Q: What does r2SCAN+rVV10 give for SrNiSn4 [Cmcm]?
A: The magnetic moment is 0.0 Bohr magnetons per atom.

Task: estimate the r²SCAN result for Sc3Ni2Al4 [Cmcm] (remark: the magnetic order is undecided).
Answer: magnetic moment 0.0 Bohr magnetons per atom

Q: What does r2SCAN+rVV10 give for AgAu2InSb2 [Cmcm]?
A: The magnetic moment is 0.0 Bohr magnetons per atom.

Task: estimate the r2SCAN+rVV10 result for TiO(SO4) [Pnma].
Answer: magnetic moment 0.0 Bohr magnetons per atom

Task: estimate the r²SCAN result for FeAl2B2 [P4/mbm] (remark: the magnetic order is undecided).
Answer: magnetic moment 0.0 Bohr magnetons per atom

Q: What does HSE06 give for HfTiO4 [P2_12_12]?
A: The magnetic moment is 0.0 Bohr magnetons per atom.

Q: What does r2SCAN+rVV10 give for Li2OsO4 [P-1]?
A: The magnetic moment is 0.0 Bohr magnetons per atom.

Q: What does r2SCAN+rVV10 give for Tl2Cu2SnS4 [Ibam]?
A: The magnetic moment is 0.0 Bohr magnetons per atom.

Task: estimate the HSE06 result for Mg3ZnSe4 [Pmn2_1].
Answer: magnetic moment 0.0 Bohr magnetons per atom

Q: What does r²SCAN give for ScRh2F9 [P321]?
A: The magnetic moment is 0.0 Bohr magnetons per atom.

Task: estimate the r²SCAN result for CdAu4Ge2S7 [Cc].
Answer: magnetic moment 0.0 Bohr magnetons per atom

Task: estimate the r2SCAN+rVV10 result for α-B2O3.
Answer: magnetic moment 0.0 Bohr magnetons per atom

Task: estimate the HSE06 result for NaCr3O8 [C2/m].
Answer: magnetic moment 0.0 Bohr magnetons per atom

Task: estimate the r²SCAN result for CoRu5Al6 [Cmmm].
Answer: magnetic moment 0.0 Bohr magnetons per atom

Q: What does HSE06 give for CuMgInTe3 [Cm]?
A: The magnetic moment is 0.0 Bohr magnetons per atom.

Task: estimate the r²SCAN result for PdCd3 [I4/mmm].
Answer: magnetic moment 0.0 Bohr magnetons per atom